DFT results

A (010)-oriented surface of Sc6SiSe3S2 (space group No. 12) (film 16.8 angstroms in thickness) was studied in DFT (LDA), where its density of states within about 0.2 eV of the Fermi energy equals 0.572 states/eV per atom.

A (001)-oriented surface of W2Nb2TaSi10 (space group No. 69) (film 11.4 angstroms in thickness) was studied in vdW-DF2, where its density of states within about 0.2 eV of the Fermi energy equals 0.536 states/eV per atom.

The (110) surface of CaIrO3 (space group Cmcm) (6.0 Å film) was studied in DFT-r2SCAN, where its density of states within about 0.2 eV of the Fermi energy equals 0.331 states/eV per atom and its near-E_F spin polarization equals 10.51 %.

A (010)-oriented surface of orthorhombic copper germanium selenide (film 17.5 angstroms in thickness) was studied in r2SCAN+D3(BJ), where its density of states within about 0.2 eV of the Fermi energy equals 0.110 states/eV per atom.

Within vdW-DF2, Sc4AsSe3 (space group No. 139) is found to have a density of states within about 0.2 eV of the Fermi energy of 0.546 states/eV per atom.

Within HSEsol, a (001)-oriented surface of PtPd3Ge2 (space group No. 15) (film 7.6 angstroms in thickness) is found to have a density of states within about 0.2 eV of the Fermi energy of 0.295 states/eV per atom.

A (10-11)-oriented surface of Rh3Mg2Ge2 (space group No. 166) (film 7.2 angstroms in thickness) was studied in DFT-r2SCAN (remark: doubtful), where its density of states within about 0.2 eV of the Fermi energy equals 0.581 states/eV per atom.

A (110)-oriented surface of AuTaHf2 (space group No. 123) (film 7.1 angstroms in thickness) was studied in DFT-PBEsol, where its density of states within about 0.2 eV of the Fermi energy equals 1.402 states/eV per atom.

A (001)-oriented surface of Ru2Ta (space group No. 141) (film 6.0 angstroms in thickness) was studied in DFT-PBEsol, where its density of states within about 0.2 eV of the Fermi energy equals 1.028 states/eV per atom.

Within r2SCAN+SOC, a (11-20)-oriented surface of SnBa3N (space group No. 194) (film 11.3 angstroms in thickness) is found to have a density of states within about 0.2 eV of the Fermi energy of 0.805 states/eV per atom.

Within MVS, a (110)-oriented surface of RhYGe (space group No. 62) (film 9.1 angstroms in thickness) (remark: doubtful: the cells may differ in a second way, such as a distortion that only some of them made, so their differences needn't come from the stated change) is found to have a density of states within about 0.2 eV of the Fermi energy of 0.667 states/eV per atom.

Within DFT-r2SCAN, the (110) surface of LuCrO4 (space group I41/amd) (9.9 Å film) is found to have a density of states within about 0.2 eV of the Fermi energy of 0.409 states/eV per atom, a near-E_F spin polarization of 100 % and a largest atomic spin magnetic moment of 1.256 μ_B.

AgRh2Sr6 (space group No. 162) was studied in r2SCAN+SOC, where its density of states within about 0.2 eV of the Fermi energy equals 0.557 states/eV per atom.

A sheet of OsTlOCl4 (space group C2/m) (1 layer) was studied in DFT-HSE06 (remark: doubtful), where its density of states within about 0.2 eV of the Fermi energy equals 0.350 states/eV per atom.

Within r2SCAN+D4, a 2D slab of LaTe2S (space group No. 63) (1L) is found to have a density of states within about 0.2 eV of the Fermi energy of 0.157 states/eV per atom.

A (100)-oriented surface of CoScC2 (space group No. 129) (film 15.0 angstroms in thickness) was studied in DFT-HSE06, where its density of states within about 0.2 eV of the Fermi energy equals 0.142 states/eV per atom.

A (100)-oriented surface of Pt3YAs (space group No. 107) (film 8.0 angstroms in thickness) was studied in HISS, where its density of states within about 0.2 eV of the Fermi energy equals 0.435 states/eV per atom.

A (100)-oriented surface of AuPdSrAs2 (space group No. 129) (film 8.9 angstroms in thickness) was studied in DFT-r2SCAN, where its density of states within about 0.2 eV of the Fermi energy equals 0.379 states/eV per atom.

Within DFT-r2SCAN, a (110)-oriented surface of AlGa2Ni3 (space group No. 123) (film 4.0 angstroms in thickness) (remark: doubtful) is found to have a density of states within about 0.2 eV of the Fermi energy of 0.617 states/eV per atom.

Within HISS, a (010)-oriented surface of Mo2WNb3 (space group No. 8) (film 9.6 angstroms in thickness) is found to have a density of states within about 0.2 eV of the Fermi energy of 0.732 states/eV per atom.

Within r2SCAN+SOC, the (11-20) surface of Sc4PtAu2Zn (space group R-3m) (7.0 Å film) is found to have a density of states within about 0.2 eV of the Fermi energy of 0.781 states/eV per atom.

A (110)-oriented surface of V2Sc (space group No. 139) (film 9.0 angstroms in thickness) was studied in DFT-PBEsol, where its density of states within about 0.2 eV of the Fermi energy equals 1.366 states/eV per atom.

The (110) surface of VFeGa (space group I4mm) (10.0 Å film) was studied in DFT-PBEsol, where its density of states within about 0.2 eV of the Fermi energy equals 0.930 states/eV per atom.

A (100)-oriented surface of Pd2NpGe2 (space group No. 139) (film 8.2 angstroms in thickness) was studied in DFT-PBEsol (remark: doubtful), where its density of states within about 0.2 eV of the Fermi energy equals 1.881 states/eV per atom.